Computed values

Crystal  Symmetry  Case  Method  Result
ZnSiTe3  R3c  -  WC  lowest q = 0 optical phonon frequency ν_opt (minus sign if imaginary) 47.11 cm^-1
trigonal BNaSe2  No. 156  -  PET-OMAD-S (machine-learned potential)  lowest q = 0 optical phonon frequency ν_opt (minus sign if imaginary) 50.43 cm^-1
AlB2-type B2Zr  -  under biaxial strain of -3.6% in the (0001) plane  PET-MAD-S 1.6 (machine-learned potential)  lowest q = 0 optical phonon frequency ν_opt (minus sign if imaginary) 445.6 cm^-1
half-Heusler MgCuBi  F-43m  -  PET-OMAD-S (machine-learned potential)  lowest q = 0 optical phonon frequency ν_opt (minus sign if imaginary) 139.1 cm^-1
cubic AuInPd  No. 216  -  PBEsol  lowest q = 0 optical phonon frequency ν_opt (minus sign if imaginary) 115.2 cm^-1
ScInAl2N4  P3m1  -1% biaxial strain in the (10-10) plane  PBEsol  lowest q = 0 optical phonon frequency ν_opt (minus sign if imaginary) 73.38 cm^-1; average electronic part of the relative permittivity 5.939; static refractive index n(0) averaged over directions 2.437
CdZn2O3  P63mc  +2.4% uniaxial strain along [0001]  PBEsol  lowest q = 0 optical phonon frequency ν_opt (minus sign if imaginary) 30.77 cm^-1
cubic BaSi2  -  -  PBEsol  lowest q = 0 optical phonon frequency ν_opt (minus sign if imaginary) 53.52 cm^-1